Simulation summary

Calculations on the (001) face of Sb₂Ti₈Zn [C2/m] (6.4 Å slab) with DFT-HSE06 yield a WF of 3.5 eV.

With r2SCAN+D3(BJ), we obtain for the (101) face of CaCu₂La₂O₆ [I4/mmm] (7.4 Å slab) a WF of 4.2 eV.

Calculations on the (101̄0) face of AuNa₂Rb₃Sb₂ [R3̄m] (8.3 Å slab) with DFT-r2SCAN yield a WF of 2.6 eV.

Calculations on the (110) surface of Co2AgAl3 [P4/mmm] (4.0 Å film) with DFT (LDA) yield a WF of 4.8 eV.

With DFT-PBEsol, we obtain for the (110) face of CaHf₄Zn₅ [P4/mmm] (4.7 Å slab) a WF of 4.0 eV.

With DFT-PBEsol, we obtain for a film with its surfaces parallel to the (100) planes of AlRu₄Ti₃ (~9 Å thick ({110} of the parent cubic lattice), outermost Al replaced by Ga) a WF of 4.6 eV.

With DFT-r2SCAN, we obtain for substitutional Sb on the Te site (Sb_Te) (next to 1 Pt and 2 V) in a sheet of PtTe₆V₂ (1 of 18 replaced) a WF of 5.1 eV.

With DFT-HSE06, we obtain for substitutional S on the Se site (S_Se) (site 2 of 3) in a sheet of CuNb₂Se₆ (1 of 18 replaced) (remark: doubtful) a WF of 5.2 eV.

With optB88-vdW, we obtain for the (001) face of Au₆CuIn₂ [P4₂/mnm] (8.0 Å slab) a WF of 4.9 eV.

Calculations on the (112̄0) face of AgAu₂Zn [R3̄m] (7.2 Å slab) with DFT-HSE06 yield a WF of 4.4 eV.

With DFT-PBEsol, we obtain for the (110) surface of Rh3Cu4 [I4/mmm] (7.5 Å film) a WF of 5.0 eV.

With DFT-PBEsol, we obtain for the (110) surface of SrCa2Al [P4mm] (5.4 Å film) a WF of 2.8 eV.

With DFT-HSE06, we obtain for the (100) face of Ag₄In₅ [C2/m] (5.0 Å slab) a WF of 4.1 eV.

With DFT-r2SCAN, we obtain for the (100) surface of TaGeSb [P4/nmm] (11.1 Å film) a WF of 4.4 eV.

With DFT-PBEsol, we obtain for the (010) face of Bi₂O₂Se₃Sr₂ [C2/m] (6.1 Å slab) a WF of 3.7 eV.

Calculations on the (100) surface of Ca2PtAu [P21/m] (10.8 Å film) with SCAN+rVV10 yield a WF of 2.6 eV.

Calculations on the (010) face of Al₄CoTi [Amm2] (9.8 Å slab) with DFT (LDA) yield a WF of 4.1 eV.

With DFT-HSE06, we obtain for the (100) face of BaPtSi₃ [I4mm] (6.6 Å slab) a WF of 3.7 eV.

With HSEsol, we obtain for the (100) face of AuPdSn₂Sr [P4/nmm] (7.0 Å slab) a WF of 3.9 eV.

Calculations on the (101) surface of Hf4ZnGa [P4/mcc] (8.1 Å film) with DFT-PBEsol yield a WF of 3.8 eV.

With DFT-PBEsol, we obtain for the (110) face of AgGd₂Zn [P4/mmm] (10.1 Å slab) a WF of 3.2 eV.

With DFT-PBEsol, we obtain for the (110) face of Co₂Fe₃Ni₃ [P4mm] (3.4 Å slab) a WF of 4.8 eV.

With vdW-DF3-opt2, we obtain for a film with its surfaces parallel to the (110) planes of AuMgPdY (about 12 Å thick, with silver in place of the outermost gold) a WF of 3.6 eV.

With DFT-PBEsol, we obtain for the (0001) surface of Ir2Rh [P-3m1] (6.6 Å film) a WF of 5.5 eV.